- TlInS in Cmcm, No. 63, (001) in-plane biaxial strain of -0.8%: r²SCAN longest S–X distance (X = first-shell neighbor) 2.590 Å, out-of-plane strain ε⊥ for the (001) orientation 0.095 %
- CaS₃ in Aea2, No. 41, (001) in-plane biaxial strain of -2.25%: r²SCAN longest S–X distance (X = first-shell neighbor) 2.072 Å, out-of-plane strain ε⊥ for the (001) orientation 2.591 %
- SbNS₂Cl₆ in Immm, No. 71, external pressure of 1.5 GPa: HSE06+D3 longest S–X distance (X = first-shell neighbor) 1.473 Å, ΔV/V0 -10.62 %
- Mo3S3Se2Te in Cm, -1.5% biaxial strain in the (001) plane: r²SCAN+D3(BJ) longest S–X distance (X = first-shell neighbor) 2.406 Å, out-of-plane strain ε⊥ for the (001) orientation 0.914 %
- Cu₂CdGeS₂Se₂ in Fmm2, No. 42, (001) in-plane biaxial strain of -3.6%: HSE longest S–X distance (X = first-shell neighbor) 2.527 Å, out-of-plane strain ε⊥ for the (001) orientation 4.577 %
- bismuthinite (Bi2S3) in Pnma: r²SCAN+D3(BJ) longest S–X distance (X = first-shell neighbor) 2.992 Å
- anhydrite (CaSO₄), -0.8% axial strain in the [100] direction: r²SCAN longest S–X distance (X = first-shell neighbor) 1.479 Å, avg. transverse strain εT 0.114 %
- AgAlS₂ in Pna2₁, No. 33, external pressure of 2 GPa: r²SCAN longest S–X distance (X = first-shell neighbor) 2.556 Å, ΔV/V0 -2.693 %
- Cd₂Zn₃S₂Se₃ in Imm2, No. 44, -2.25% axial strain in the [010] direction: r²SCAN longest S–X distance (X = first-shell neighbor) 2.532 Å, avg. transverse strain εT 0.696 %
- CuGa₂AsS₂ in I4̄m2, No. 119, -2% axial strain in the [100] direction: HSE (remark: doubtful: two programs disagree under PBEsol) longest S–X distance (X = first-shell neighbor) 2.338 Å
- Tl₂Au₂Se₃S in Amm2, No. 38, +2.4% axial strain in the [010] direction: r²SCAN longest S–X distance (X = first-shell neighbor) 2.392 Å, avg. transverse strain εT -0.604 %
- Pb₂Hg₄Se₃S₃ in P1, No. 1, (001) in-plane biaxial strain of +2%: r²SCAN longest S–X distance (X = first-shell neighbor) 3.055 Å